We ran r2SCAN on Sc8C3O in R-3m and found that its incompressibility is 94 GPa.
We ran r2SCAN on ordered CaRhGe0.5Si0.5 in P4mm and found that its incompressibility is 75 GPa.
Experiment gives Al5O6(BO3) (Cmc21) a bulk modulus of 148 GPa (ceramic, 99% dense). We ran r2SCAN on mullite-type Al5O6(BO3) and found that its incompressibility is 174 GPa.
When SrAu3Ga3 in Pmmn is calculated with r2SCAN, the incompressibility is 81 GPa.
When TiPt6Sn in P4/mmm is calculated with r2SCAN, the incompressibility is 234 GPa.
We ran r2SCAN on La4Pt2Ag5 in P2/m and found that its incompressibility is 64 GPa.
We ran r2SCAN on HfTiInC in P63mc and found that its incompressibility is 136 GPa.
When ordered Mg0.5Zn0.5Te in P3m1 is calculated with r2SCAN+rVV10, the incompressibility is 44 GPa.
We ran r2SCAN on Sr2Au3ZnAl4 in P-4m2 and found that its incompressibility is 78 GPa.
We ran r2SCAN on CaRu2Ga2B in P4/mmm and found that its incompressibility is 135 GPa.
When Pd4CuGa in Cmmm is calculated with r2SCAN, the incompressibility is 175 GPa.
When CsReF6 in R-3 is calculated with r2SCAN, the incompressibility is 14 GPa.
We ran r2SCAN on Ba2MgAg2 in C2/m and found that its incompressibility is 24 GPa.
We ran r2SCAN on SrMg2AuZn in I4mm and found that its incompressibility is 48 GPa.
When Ti8Al4CN3 in P-3m1 is calculated with r2SCAN, the incompressibility is 162 GPa.
When Mg2CrTaN4 in P2/m is calculated with r2SCAN, the incompressibility is 214 GPa.
We ran r2SCAN on Hf2PSe in R3m and found that its incompressibility is 129 GPa.
When SrSF in Cmce is calculated with r2SCAN, the incompressibility is 61 GPa.
When SrAu3Ge in P4/nmm is calculated with r2SCAN, the incompressibility is 80 GPa.
When BaRuOF4 in Pbcm is calculated with r2SCAN, the incompressibility is 61 GPa.
We ran r2SCAN on Ti4Co5In in P4/mmm and found that its incompressibility is 153 GPa.
When Na4NiTeO6 in P-1 is calculated with r2SCAN+U, the incompressibility is 85 GPa.
We ran r2SCAN on LaMgPt4 in F-43m and found that its incompressibility is 163 GPa.
We ran r2SCAN on Na6Hf2O7 in P-1 and found that its incompressibility is 85 GPa.